According to GGA-PBEsol, a (10-10) slab of Al3Ga2PdMg3 [P-62m] (5.9 Å film) has a surface energy of 1.06 J m-2. At the r²SCAN level, a neutral Ag vacancy (next to 3 S and 1 Se) in Ag2TeS2Se [Cc] (48-atom cell, from the pure elements) shows an E_f of 1.08 eV. According to GGA-PBEsol, the (110) surface of FeCo4Al3 [P4/mmm] (4.0 Å film) has a density of states within about 0.2 eV of the Fermi energy of 1.265 states/eV per atom, a spin polarization ratio near the Fermi energy of -59.68 % and a maximum spin magnetic moment on a single atom of 2.717 μ_B. At the rMS-RPBEl level, the (010) surface of Ag2SnSSe2 [Cmc21] (10.9 Å film) (remark: doubtful: it includes the strain energy of another functional's geometry) shows a surface energy of 0.12 J m-2. According to r²SCAN, a neutral Pd vacancy defect (site 4 of 4) in Pd9TiY2 [P4/mmm] (24-atom cell) has a mean outward relaxation of the nearest neighbours around the defect of -0.048 Å and a largest displacement of a host atom of 0.191 Å. At the rev-vdW-DF2 level, a nanosheet of SnO2 (tin(IV) oxide) [P-3m1] (2 layers) (remark: doubtful) shows a reciprocal of the direction-averaged inverse hole effective mass of 4.282 m_0. At the DD-RSH-CAM level, Au replacing Mg in Zn2MgSe2Te [Imm2] (1 in 5) shows a calculated largest spacing between adjacent energy levels near the Fermi level of 1.091 eV, a calculated energy gap between occupied and unoccupied states of 0.969 eV, a net spin magnetisation per cell of 1 μ_B and a maximum spin magnetic moment on a single atom of 0.213 μ_B. At the PBEsol+DMFT level, Ti6N2O [P-31m] shows a maximum long-time d-shell magnetic moment in the paramagnetic phase of 0.123 μ_B, a largest equal-time local magnetic moment of any d shell of 1.549 μ_B and a QP mass enhancement of 1.190. According to HSE06, Zr replacing Ti (13-fold site) in In2Ti4C [I4_1/amd] (1 in 16) has a density of states within about 0.4 eV of the Fermi energy of 0.547 states/eV per atom. At the GGA-PBEsol level, a neutral Cu-on-Si antisite (next to 4 Ir and 1 Si) in Sr2Ir2CuSi3 [Amm2] (32-atom cell, from the pure elements) shows an E_f of 2.21 eV. According to HSE06, Se replacing Te in Sn4Sb3Te [Cmmm] (1 in 4) has an energy of substitution of -0.14 eV. At the r²SCAN level, a neutral C vacancy defect in Na2CS3 (disodium trithiocarbonate) [C2/c] (36-atom cell) shows a mean outward relaxation of the nearest neighbours around the defect of -0.343 Å and a largest displacement of a host atom of 1.068 Å.